tetragonal BaMg2Au2 (space group I4/mmm), neutral gold vacancy (V_Au), calculated in a cell of 25 atoms | DFT-r2SCAN | mean outward shift of the defect site's first shell of neighbours: 0.070 Å | largest shift of a host atom: 0.155 Å
tetragonal Sr2AgCu3As4 (space group P-4m2), neutral copper vacancy (V_Cu) (4-fold site), calculated in a cell of 30 atoms | DFT-r2SCAN | density of states within about 0.4 eV of the Fermi level: 0.368 states/eV per atom
monoclinic CaSb2O4 (space group C2/m) | GW (G0W0 from r²SCAN) | computed widest gap near the Fermi level: 4.158 eV | computed gap between filled and empty levels: 4.158 eV
tetragonal Ir3Zn (space group I4/mmm), gallium substitutional on zinc (Ga_Zn), 1 out of 8 | PET-OMAD-S (machine-learned potential) | substitution energy: -0.41 eV
trigonal Zr2S (space group P-3m1) | r²SCAN-L | density of states within about 0.2 eV of the Fermi level: 0.386 states/eV per atom | mean Fermi velocity: 3.691 10⁵ m/s
Sc2ZrN3, (001) surface slab, thickness ≈ 10 Å, indexed as {110} in the underlying cubic cell | DFT-r2SCAN | density of states within about 0.2 eV of the Fermi level: 0.311 states/eV per atom
CePtBi (space group F-43m) | DFT-PBEsol (remark: doubtful) | density of states within about 0.2 eV of the Fermi level: 2.397 states/eV per atom
(111)-oriented L12 Ni3Ge surface, 10.2-Å-thick slab | DFT-r2SCAN | surface energy: 1.84 J/m2
orthorhombic In2Al (space group Fddd), neutral indium vacancy (V_In) (13-fold site), 36-atom supercell, In-rich conditions | DFT-r2SCAN | formation energy: 0.39 eV
monoclinic TaW2 (space group P2_1/m) | DFT-r2SCAN | volume: 16.5 Å³/atom
monoclinic Sc2Co3Sn2 (space group Cm) | DFT-r2SCAN | density of states within about 0.4 eV of the Fermi level: 0.733 states/eV per atom
rhombohedral Ti2Hf3C3N2 (space group R3m), neutral hydrogen interstitial (H_i), calculated in a cell of 40 atoms | r²SCAN+SOC | density of states within about 0.4 eV of the Fermi level: 0.248 states/eV per atom
trigonal HfZrCS (space group P-3m1), selenium substitutional on sulfur (Se_S), 1 out of 8 | SG4 (remark: doubtful: it includes the strain energy of another functional's geometry) | substitution energy: 0.75 eV
(110)-oriented tetragonal Zr5Zn4Ga surface (space group P4/mmm), 8.7-Å-thick slab | DFT-PBEsol | density of states within about 0.2 eV of the Fermi level: 0.926 states/eV per atom
Li2AgAsSeS3 (space group Cm) | WC (remark: doubtful: it includes the strain energy of another functional's geometry) | energy of mixing from Li2AgAsS4 and Li2AgAsSe4 in the I-42m structure: 0.534 meV/atom
AlBNP (space group Pmc21), Ga substituting for B, 1 in 8 | MACE-MPA-0 (machine-learned potential) | substitution energy: 0.17 eV
orthorhombic Ag4AuSnBiSb (space group I2_12_12_1) | DFT-r2SCAN | density: 10.53 g/cm³ | mean distance to the nearest neighbour: 2.982 Å | lattice constant a: 6.124 Å | lattice constant b: 6.148 Å | lattice constant c: 18.05 Å | mean distance from Sb to its 12 nearest neighbours: 3.108 Å
Ta4Nb4Mo, (110) surface slab, about 14 Å thick, orientation given in the ordered crystal's axes, with titanium in place of the outermost niobium | DFT-HSE06 | computed band gap: 0.00 eV
orthorhombic Sc3Cu (space group Pnma) | PET-OMat-S+D3(BJ) (machine-learned potential) (remark: doubtful) | volume: 19.8 Å³/atom
monoclinic Ga6In2As7Sb (space group Cm) | PET-OMAD-S (machine-learned potential) | volume: 24.7 Å³/atom
cubic Hf6InSb (space group Pm-3), lead substitutional on antimony (Pb_Sb), 1 out of 4 | vdW-DF2 | substitution energy: 0.74 eV
Ba2Au3Sn4As (space group P-4m2), neutral Au-on-Sn antisite (site 1 of 3), 30-atom cell | DFT-PBEsol | density of states within about 0.4 eV of the Fermi level: 0.437 states/eV per atom
tetragonal Cs4ZnCd3As4 (space group I-42m) | DFT-HSE06 | computed band gap: 0.74 eV
ZrTiSnS6, 2D form | DFT-PBEsol | lattice constant a: 6.174 Å | height between the outermost atoms: 2.892 Å